Calculated properties

## MgAu₅Al (space group P4/mmm, tetragonal), silver replacing gold (Ag_{Au}) (12-fold site), 1 in 20
DFT (r2SCAN) results
substitution energy E_sub: 0.2 eV

## Ba₂P (space group Cmce, orthorhombic), sulfur replacing phosphorus (S_{P}), 1 in 8
DFT (r2SCAN) results
substitution energy E_sub: -1.6 eV

## CaLa₂Se₄ (space group P2/m, monoclinic), silver replacing calcium (Ag_{Ca}), 1 in 4
r2SCAN+rVV10 results
substitution energy E_sub: 5.3 eV

## NaCl-type strontium monoxide, vanadium replacing strontium, 1 in 16
DFT (PBEsol) results
substitution energy E_sub: 3.6 eV

## NbPd₅Zn (space group P4/mmm, tetragonal), lithium replacing zinc (Li_{Zn}), 1 in 4
hybrid DFT (HSE06) results
substitution energy E_sub: 0.7 eV

## BaPdGeSi2 (space group I4mm), Pb substituting for Ge, 1 in 5
hybrid DFT (HSE06) results
remark: doubtful: it includes the strain energy of another functional's geometry
substitution energy E_sub: 0.5 eV

## MnCo2Al (space group Fm-3m), Au substituting for Co, 1 in 16
PET-OMat-S (machine-learned potential) results
substitution energy E_sub: 0.7 eV

## cubic boron monoarsenide (space group F4̄3m, cubic), chlorine replacing arsenic (Cl_{As}), 1 in 27
PET-MAD-S 1.6 (machine-learned potential) results
substitution energy E_sub: 2.4 eV